Calculated properties

- Y2TaNbSi2 in P-4m2, neutral Nb interstitial, 24-atom cell: DFT-HSE06 DOS within ~0.4 eV of E_F 0.595 states/eV per atom
- Nb5Ru6Pd in Immm: DFT (LDA) DOS within ~0.4 eV of E_F 0.795 states/eV per atom